Simulation summary

[revTPSS] Mg2Cd4SeSTe4 [No. 8] (remark: doubtful: it includes the strain energy of another functional's geometry): energy of mixing from MgCd2STe2 and MgCd2SeTe2 in the P3m1 structure = -0.760 meV/atom